DFT results

cubic Y$_2$O$_3$ (110) covered by cubic GaP (110) by r2SCAN+rVV10 → work of separation 1.54 J/m², shortest distance across 1.91 Å, interface dipole 2.78 eV
tetragonal Hf$_5$Te$_4$ (110) covered by cubic RuAl (100) by r2SCAN+rVV10 → work of separation 3.12 J/m², shortest distance across 2.36 Å, contact potential 1.15 eV
cubic TiC (100) covered by L12 NbRh$_3$ (100) by r2SCAN+rVV10 → work of separation 3.81 J/m², shortest distance across 2.06 Å, contact potential 0.282 eV
Pt (111) on wurtzite-type ZnO (11$\bar{2}$0) by r2SCAN+rVV10 (remark: this method failed a lab check: a work of adhesion's change between two substrates) → work of separation 1.52 J/m², work of adhesion (at most twice the metal's surface energy) 1.52 J/m², contact angle 106 degrees
rhombohedral RbDyS$_2$ (0001) covered by cubic LaS (100) by r2SCAN+rVV10 → shortest distance across 3.48 Å, interface dipole 0.328 eV
tetragonal Ba$_2$TiSi$_2$O$_8$ (100) covered by zinc-blende BN (111)B by r2SCAN+rVV10 → work of separation 2.68 J/m², shortest distance across 1.38 Å, interface dipole 2.60 eV
NbPd/a-ZrO$_2$ interface by r2SCAN with HSE06 band edges (remark: a learned potential made the glass; doubtful) → hole barrier 3.84 eV
Fm-3m Ir(110) on Cmcm LaRh(010) by r2SCAN+rVV10 → work of separation 4.07 J/m², shortest distance across 2.76 Å, contact potential 2.13 eV
NaCl-type KH (110) covered by cubic Co$_2$MnSi (110), fit 4 by r2SCAN+rVV10 → shortest distance across 1.62 Å, interface dipole 3.53 eV
cubic SrTiO$_3$ (110)/cubic PbTe (110) heterointerface by r2SCAN+rVV10 with HSE06 band edges → valence offset (film less substrate) -2.82 eV, conduction offset (film less substrate) 0.134 eV
tetragonal LiOH (001)/tetragonal BiOF (001) heterointerface by r2SCAN+rVV10 with HSE06 band edges → valence offset (film less substrate) 0.837 eV, conduction offset (film less substrate) 2.82 eV
trigonal TiTe$_2$ (0001) contact to trigonal Te (10$\bar{1}$0) by r2SCAN+rVV10 with HSE06 band edges (remark: this method failed a lab check: a barrier's change between two metals on one substrate) → electron barrier 0.540 eV, hole barrier -0.128 eV